First-principles data

Q: What does r2SCAN give for an O vacancy with added H and F near the a-Al2O3/a-InGaZnO4 interface (0.7 Å into the amorphous InGaZnO4 from interface 2) (remark: one site in one model; this method missed its lab check)?
A: The r(O-H) at charge +2 is 0.972 angstrom, the harmonic wavenumber of the O-H stretching vibration for charge state +2 is 3644 cm-1, the anharmonic ν̃(O–H) stretch, charge state +2 is 3449 cm-1, the harmonic O-D stretching-mode wavenumber in the +2 charge state is 2653 cm-1 and the anharmonic O-D stretching frequency, charge state +2 is 2549 cm-1.

Task: estimate the r2SCAN result for O vacancy with 2 added H atoms near the amorphous Al2O3/amorphous InGa3Zn2O8 interface (2.6 Å into the amorphous InGa3Zn2O8 from interface 1) (remark: one site in one model; the passivant doesn't stay bonded at the defect; its depth differs with its charge; this method missed its lab check).
Answer: r(O-H) at charge +4 0.998 angstrom, harmonic wavenumber of the O-H stretching vibration for charge state +4 3089 cm-1, anharmonic ν̃(O–H) stretch, charge state +4 2717 cm-1, harmonic O-D stretching-mode wavenumber in the +4 charge state 2249 cm-1 and anharmonic O-D stretching frequency, charge state +4 2056 cm-1